Simulation summary

[r2SCAN+rVV10] TeSeO in P-1: calculated electronic band gap = 0.67 eV
[r2SCAN] BaMnSbSe4 in C2/m: calculated electronic band gap = 1.23 eV